DFT results

rev-vdW-DF2 predicts that GaNi3Zn3 [R-3m] has an atomic volume of 13.2 Å3/atom. r2SCAN predicts that delta-Al3Ni2 [P-3m1] has an atomic volume of 13.5 Å3/atom. PBEsol predicts that Al2BaCaIn2Te8 [P422] ((001) biaxial strain, ε = -2%) has an atomic volume of 32.8 Å3/atom. PBE0+SOC gives BaBiCs [P4/nmm] an atomic volume of 56.0 Å3/atom. HSE06 gives CuRu3 [Pmmm] an atomic volume of 12.9 Å3/atom. PET-MAD-S 1.6+D3(BJ) (machine-learned potential) gives NaAg2TiF7 [Cm] an atomic volume of 12.7 Å3/atom. r2SCAN predicts that Cs2I3K [P-3m1] has an atomic volume of 53.9 Å3/atom. r2SCAN gives BiO12Y6 [R-3] ((11-20) biaxial strain, ε = -4.5%) an atomic volume of 13.3 Å3/atom. PBEsol gives Co4GeIn3 [Pmmm] an atomic volume of 14.0 Å3/atom. r²SCAN+D3(BJ)-ATM gives CdSnSiO5 [C2/c] an atomic volume of 12.1 Å3/atom. r2SCAN predicts that NO4Rb2Tl [Imm2] has an atomic volume of 17.6 Å3/atom. AM05 predicts that BaBiO6Ta [P312] has an atomic volume of 17.0 Å3/atom.